Computed values

Pt₄Ag₃ (space group I4/mmm) by r²SCAN+SOC => density of states within about 0.2 eV of the Fermi energy 0.720 states/eV per atom